Mn2TiAg6F18 (P-3m1)
functional: r²SCAN
theoretical gap between occupied and unoccupied bands at the sampled k-points (may overestimate the band gap, reported as 0 below 0.1 eV): 1.04 eV

VZn2MnF10 (P2_1/c)
functional: PBE+U
theoretical gap between occupied and unoccupied bands at the sampled k-points (may overestimate the band gap, reported as 0 below 0.1 eV): 0.59 eV

Au9Cr3B5 (Amm2)
functional: PBE
theoretical gap between occupied and unoccupied bands at the sampled k-points (may overestimate the band gap, reported as 0 below 0.1 eV): 0.00 eV

MnV2P4O14 (P-1)
functional: PBE+U
theoretical gap between occupied and unoccupied bands at the sampled k-points (may overestimate the band gap, reported as 0 below 0.1 eV): 1.98 eV

Eu3Ni2In7 (Cmmm)
functional: PBE+U
theoretical gap between occupied and unoccupied bands at the sampled k-points (may overestimate the band gap, reported as 0 below 0.1 eV): 0.00 eV

VCoMn4O8 (P-1)
functional: PBE+U
theoretical gap between occupied and unoccupied bands at the sampled k-points (may overestimate the band gap, reported as 0 below 0.1 eV): 1.45 eV

NiTlCaO4 (P2_12_12_1)
functional: PBE+U
theoretical gap between occupied and unoccupied bands at the sampled k-points (may overestimate the band gap, reported as 0 below 0.1 eV): 0.84 eV

CsCoNO4 (Pna21)
functional: r²SCAN
theoretical gap between occupied and unoccupied bands at the sampled k-points (may overestimate the band gap, reported as 0 below 0.1 eV): 1.98 eV

CrYBaO4 (Pnma)
functional: r²SCAN
theoretical gap between occupied and unoccupied bands at the sampled k-points (may overestimate the band gap, reported as 0 below 0.1 eV): 1.55 eV

Mn4O3F5 (Imm2)
functional: PBE+U
theoretical gap between occupied and unoccupied bands at the sampled k-points (may overestimate the band gap, reported as 0 below 0.1 eV): 0.00 eV

Lu6Co2Sn (Immm)
functional: PBE
theoretical gap between occupied and unoccupied bands at the sampled k-points (may overestimate the band gap, reported as 0 below 0.1 eV): 0.00 eV

Eu6Mg5C (R-3c)
functional: PBE+U
theoretical gap between occupied and unoccupied bands at the sampled k-points (may overestimate the band gap, reported as 0 below 0.1 eV): 0.00 eV